Calculated properties

formula & symmetry & system & theory & result \\
\hline
monoclinic ZnPI & P2$_1$/m & - & rev-vdW-DF2 & lattice constant a 4.105 Å; lattice constant b 3.791 Å; density 4.550 g/cm³; mean distance to the nearest neighbour 2.444 Å; mean distance from P to its 4 nearest neighbours 2.355 Å \\
trigonal Hf$_3$TiS$_2$Se$_6$ & P3m1 & - & r²SCAN+D3(BJ) & lattice constant a 3.675 Å; lattice constant c 24.31 Å \\
monoclinic Cd$_5$HgS$_3$Se$_3$ & Cm & In-for-Cd substitution (site 1 of 5), 1 out of 15 & r2SCAN meta-GGA & lattice constant a 15.72 Å; lattice constant b 4.281 Å; lattice constant c 10.16 Å; mean distance from the doped site to its 4 nearest neighbours 2.587 Å; change in volume per atom 1.034 % \\
cubic Ag$_7$Sn & Fm-3m & Pb-for-Sn substitution, 1 out of 4 & r2SCAN meta-GGA & lattice constant a 8.341 Å; mean distance from the doped site to its 12 nearest neighbours 2.982 Å; change in volume per atom 0.903 % \\